{"compound": "CsHTe", "space_group": "P21/m, no. 11", "method": "PBEsol+D4", "static dielectric constant κ": 6.3}